Computed values

Crystal & Symmetry & System & Method & Remark & Result \\
\hline
bond breaking in a free RhO molecule to give neutral Rh and O atoms & - & - & B2GP-PLYP-D3(BJ)//ωB97X-D3(BJ) & not checked against measurements; a ground state's spin is unsure; an atom's spin-orbit lowering may be too small & 0 K bond dissociation energy 4.26 eV \\
cubic diamond (C) & - & As–C complex (As$_{C}$–C$_{i}$), charge 0, Cs symmetry, local vibrational mode: the 4th highest of 4 found about its light atoms & r2SCAN & the defect's name may not fit its relaxed structure; the defect has a further local mode, which wasn't calculated & Δω$_{harm}$ (¹²C→¹³C at defect C) -14.1 cm-1 \\
La$_2$Zn$_{17}$ & #166 & r2SCAN structure & LAK & - & average Fermi velocity 7.52 ×10⁵ m/s \\
4H-SiC(0001), with one OH on each top Si atom & - & band of the antisymmetric C-H stretch of CH3 bonded to Si (6 modes per cell) at the reacting site after the step O-H* + SiMe3(NMe2) → O-SiMe3* + HNMe2, 1.0 nm² cell & rev-vdW-DF2 & an idealized termination; the product may have lower forms & intensity-weighted band center in the harmonic approximation 3015 cm-1 \\
a Si dangling bond (backed by two Si and one O) near the interface of ZrO2/SiO2 on Si(001) & - & 0.5 Å into the Si from interface 4, the lower (001) face of Si against SiO2 & HSE06 & one site in one model; shallow levels aren't counted & stable charge state q for E$_F$ = E$_V$ (Si) 1 e; stable charge state at the Si CBM -1 e \\
amorphous form of InGaZnO$_4$ & - & O atom (neighbours Ga at 1.81 Å (which has 4 O), Zn at 1.97 Å (4 O), In at 2.08 Å (6 O)), defect-free, quenched sample 6 & r2SCAN & not checked against measurements; a learned potential made the glass & initial-state chemical shift of the O 1s binding energy from its mean in the defect-free film -0.20 eV \\
amorphous SiO$_2$ surface bearing 4.1 OH groups per nm² & - & reaction [C2H2N3]* + Mo(CO)6 → [C2H2N3]Mo(CO)5* + CO at a full inhibitor layer of 1,2,4-triazole (bound by triazole + OH* → C2H2N3* + H2O; 3.4 per nm²), 1.45 nm² cell, gas at 10 Pa & transition-state theory on optB88-vdW//r2SCAN+rVV10 & not checked against measurements; an unconfirmed saddle; one patch of a glass that a learned potential made; the slab has a lower form; with estimated vibrations & log10 of the net turnover frequency in s⁻¹ at 150 °C, neglecting competing reactions -8.1; log10 of the net turnover frequency in s⁻¹ at 250 °C, neglecting competing reactions -6.4; log10 of the net turnover frequency in s⁻¹ at 350 °C, neglecting competing reactions -5.3 \\
the reaction Mo(HBr)(NH)* → Mo(NH)* + HBr* on Mo/N-terminated β-Mo2N(001) & - & - & RPBE//rev-vdW-DF2 & - & transition-state energy relative to the adsorbed reactant 0.42 eV \\
atomic molybdenum adsorbed on Si-terminated Mo$_3$Si(110) & - & - & rev-vdW-DF2 & this method missed its lab check & formation energy against Mo(s) 1.19 eV \\
Ti-doped stepped Mo(321) (one dopant atom on the Mo site 2.3 Å below the surface) & - & - & rev-vdW-DF2 & this method missed its lab check on pure metals & ΔE$_{sub}$ (Ti from Ti(s), Mo to Mo(s)) -0.95 eV; impurity segregation energy, E(this site) − E(same site type 4.0 Å deep) -0.10 eV \\
a-Si$_3$N$_4$ with 4.3 NH$_2$/nm² and 4.3 NH/nm² & - & reaction RuCpEt(CO)2 → Ru(C5H5)Et(CO)* + CO (RuCpEt(CO)2 = dicarbonyl(cyclopentadienyl)(ethyl)ruthenium), 1.16 nm² cell & r2SCAN+rVV10 & not checked against measurements; its edge-sharing tetrahedra may be unusually reactive; one patch of a glass that a learned potential made; the slab has a lower form & E(adsorbed products) − E(separated reactants) 0.47 eV; ΔE, separated reactants → separated products 0.75 eV; E$_{des}$ of the gaseous product 0.28 eV \\
the reaction AlCl2I* → AlClI* + Cl* on Al/Rh-terminated RhAl(110) & - & - & r2SCAN+rVV10//rev-vdW-DF2 & the same calculation in rev-vdW-DF2 missed its lab check; a pose with a barely broken bond is lower; the saddle has no imaginary mode on a rigid slab & transition-state energy relative to the adsorbed reactant 0.00 eV \\
monoclinic ZrO2 & P21/c & interstitial H, charge +1, C1 symmetry, atom: the defect's H, with 1 O and 1 Zr as neighbours & r2SCAN & - & largest eigenvalue of the on-site force-constant matrix (all other atoms held fixed) 43.2 eV/Å²; self-force constant along the middle principal axis with the rest of the lattice frozen 2.97 eV/Å²; smallest eigenvalue of the on-site force-constant matrix with all other atoms held fixed 1.96 eV/Å²; harmonic ZPE(H) − ZPE(D) 89 meV \\
amorphous oxide with a metal composition of In:Ga:Zn = 1:1:2 & - & Zn atom (neighbours O at 1.97, 2.03 and 2.11 Å; H at 1.64 Å; nearest metal Zn at 2.77 Å; 1.64 Å from the defect) at interstitial H (charge -1; as H on metal; nearest metals Zn at 1.6 Å, Zn at 1.9 Å, Zn at 2.6 Å, Ga at 2.8 Å and Zn at 3.2 Å) & LAK ΔSCF on r2SCAN geometries & not checked against measurements; a learned potential made the glass; usually not the lowest form at this charge; without the cell's charged background, about 0.2 eV higher per unit of positive charge & Zn 2p BE shift vs. mean Zn BE of the defect-free film 0.73 eV \\
the gas-phase reaction Hf(CH3)2Cp2 + cyclo[CH2SiH2CH2SiH2] → Hf(CH2SiH2CH2SiH2CH3)(CH3)Cp2 & - & second reactant: a molecular model of a carbosilane ring of two Si; surface modeled: a low-k organosilicate & ωB97M-V//ωB97X-D3(BJ) & another of the model's groups binds in the highest saddle, which may lie too low & quantum tunnelling correction factor at 100 °C from the Eckart model for the highest transition state 1; quantum tunnelling correction factor at 200 °C from the Eckart model for the highest transition state 1; quantum tunnelling correction factor at 300 °C from the Eckart model for the highest transition state 1; quantum tunnelling correction factor at 400 °C from the Eckart model for the highest transition state 1 \\
La$_3$Ni$_3$Zn & #63 & r2SCAN structure, axes a < b < c & r2SCAN & - & average Fermi velocity 3.08 ×10⁵ m/s \\
parallel-stacked bilayer InSe switched from AbbA BccB to AbbA CaaC by interlayer sliding & - & sites lettered from the bottom, anions in capitals & rev-vdW-DF2 & the same calculation in r2SCAN+rVV10 missed its lab check; sensitive to the choice of valence shells & shear domain wall thickness in the FK model 3.38 nm \\
CH$_3$NH$_2$(ads) → CH$_3$NH(ads) + H(ads) on ε-TaN(10-11) (N termination) & - & - & harmonic transition-state theory on optB88-vdW//rev-vdW-DF2 & the same calculation in rev-vdW-DF2 missed its lab check on barriers & base-10 logarithm of the forward reaction rate constant in s⁻¹ at 200 °C 5.5; base-10 logarithm of the forward reaction rate constant in s⁻¹ at 300 °C 6.8; base-10 logarithm of the forward reaction rate constant in s⁻¹ at 400 °C 7.7; log10 of the reverse rate constant in s⁻¹ at 300 °C, per site at unit coverages -3.8; log10 of the reactive sticking coefficient at 300 °C 0.0 \\
amorphous TiO2 with 4.1 OH per nm² & - & reaction HfCpCl3 → Hf(C5H5)Cl2* + Cl* (HfCpCl3 = trichloro(cyclopentadienyl)hafnium), 1.46 nm² cell & rev-vdW-DF2//r2SCAN+rVV10 & r2SCAN+rVV10 missed its lab check on barriers; one patch of a glass that a learned potential made; the saddle may be that of another motion & ΔE‡ (from the adsorbed state) 0.35 eV; transition-state energy relative to the separated reactants -1.10 eV \\
the aqueous cleavage of the Si-N bond of Si(OH)2-NH in the ring Si(OH)2NH(SiH2NH)3 (a cluster model of silicon nitride) by HF2⁻ & - & 3 further explicit waters, etchant at 1 mol/L, associative path & ωB97M-V/C-PCM//B3LYP-D4 & this method missed its lab check; ωB97M-V's Si-N barriers are far below those from measured etch rates & overall free-energy barrier ΔG‡ (25 °C, largest climb from the reactants or any earlier minimum) 47.5 kJ mol⁻¹; per-bond log10 TST rate (rate in s⁻¹) for 1 M etchant at T = 25 °C 4.5 \\
gas-phase reaction GeMeF3 → GeF3 + Me & - & - & a collision-limit estimate on CCSD(T)//PBE0-D3(BJ) & not checked against measurements & log10 k$_∞$ (s⁻¹), upper bound, 200 °C -22.4; log10 k$_∞$ (s⁻¹), upper bound, 300 °C -15.3; log10 k$_∞$ (s⁻¹), upper bound, 400 °C -10.3 \\
CrB-type ZrAl & #63 & r2SCAN structure, axes a < c < b & HSE06 + Boltzmann transport with a constant mean free path & not checked against measurements & transverse orbital magnetoresistance Δρ/ρ at Bλ = 100 T nm (averaged over three axes) 0.67 %; transverse orbital magnetoresistance Δρ/ρ at Bλ = 1000 T nm (averaged over three axes) 25 %; longitudinal orbital magnetoresistance Δρ/ρ at Bℓ = 100 T nm, averaged over three axes 0.37 %; longitudinal orbital magnetoresistance Δρ/ρ at Bℓ = 1000 T nm, averaged over three axes 11 % \\
magnesium at the Σ7 (21-30)[0001] symmetric tilt grain boundary in hcp ruthenium & - & one solute atom per 0.61 nm² & PBEsol & only its sign in r2SCAN was checked against measurements; the host has moments that may be an artifact & Rice-Wang change in cleavage work per impurity atom (negative when embrittling), impurity at its minimum-energy site on either cleaved surface -0.94 eV \\
dissociative electron ionisation of an isolated RuCl(CO)$_4$ molecule giving neutral Ru(CO)$_4$, Cl⁺ and 2 outgoing electrons & - & - & ωB97M-V//ωB97X-D3(BJ) & not checked against measurements & E$_{th}$ (thermochemical, 0 K) 15.93 eV \\
gaseous Sn(OAc)2 & - & name: bis(acetato)tin & binary-encounter-Bethe (BEB) theory on Hartree-Fock orbitals with an ωB97M-V threshold & not checked against measurements & total ionization cross section at an incident electron energy of 10 eV 0.132 Å²; total ionization cross section at an incident electron energy of 12 eV 0.489 Å²; total ionization cross section at an incident electron energy of 15 eV 1.47 Å²; total ionization cross section at an incident electron energy of 20 eV 4.49 Å²; total ionization cross section at an incident electron energy of 30 eV 9.89 Å²; total ionization cross section at an incident electron energy of 50 eV 14.9 Å² \\
the gas-phase ion-pair formation e⁻ + WO2F2 → WOF2⁺ + O⁻ + e⁻ & - & - & PBE0-D3(BJ)//ωB97X-D3(BJ) & not checked against measurements & E$_{th}$ (thermochemical, 0 K) 14.80 eV \\
gas-phase dissociation TiCl4(PMe3)⁻ → TiCl4⁻ + PMe3 & - & - & ωB97M-V//ωB97X-D3(BJ) & not checked against measurements; far from the other functionals & reaction energy for dissociation at 0 K 0.53 eV \\
wurtzite AlN alloyed with Mg and Ta at 25% and 12.5% of the cation sites, respectively & - & (0001) film at +3% biaxial strain, one quasi-random Al30Mg12Ta6N48 cell, uniform polarization reversal through the layered hexagonal structure & r2SCAN & the same calculation in r2SCAN+rVV10 missed its lab check; real films switch at far lower fields & forward-switching intrinsic E$_c$, from the steepest gradient of the energy–polarization path 7.7 MV/cm; theoretical intrinsic coercivity from the steepest slope of the polarization-reversal path, backward 6.6 MV/cm \\
Si$_{0.5}$Ge$_{0.5}$(100)-(2×1) with the single dangling bond of every dimer atom passivated by H & - & band of the bend of SiH bonded to three Ge (one mode per cell), 1.2 nm² cell & r2SCAN+rVV10 & not checked against measurements; this method's intensities are noisy on Si and Ge, and weak ones by twofold or more; one random arrangement of the alloy & integrated IR absorption intensity per cell, polarised along the surface normal 0.0 km/mol \\
reaction C2H2* → 2 CH* on Ir(111) precovered with 7.8 CH per nm² & - & 1.03 nm² cell & rev-vdW-DF2 & the barrier may be too high, as the path starts above the reactants' lowest state & C···C distance in the TS, breaking bond 2.23 Å; magnitude of the imaginary vibrational wavenumber at the saddle point, slab kept rigid 268 cm-1; net Bader charge on the adsorbate in the activated complex -0.51 e; ΔZPE‡ (forward) -0.07 eV \\
BN & F-43m & Si on B's site & DD-RSH-CAM & a further charge may be stable; this method missed its lab check & maximum stable charge state 1 e; lowest charge state that is stable -1 e \\
Al(CH3)2Cl/Co(0001) (clean surface) & - & coverage 1.19 per nm², intact & r2SCAN+rVV10 & this method missed its lab check; partly dissociated, with a bond stretched by over 18%; counts from the monomer, though the vapour can be largely dimers; at best metastable, as a reacted form is lower in r2SCAN+rVV10 & adsorption energy E$_{ads}$ (negative = exothermic) -1.76 eV \\